First-principles data

[B2GP-PLYP-D3(BJ)//ωB97X-D3(BJ)] dissociative attachment process e + RuOF3 → O⁻ + RuF3 in the gas phase (remark: not checked against measurements): thermochemical threshold at 0 K = 2.89 eV
[CCSD(T)//ωB97X-D3(BJ)] dissociative attachment process e + MoHF5 → H⁻ + MoF5 in the gas phase (remark: not checked against measurements; some of this molecule's thresholds have a large triples correction): thermochemical threshold at 0 K = 0.45 eV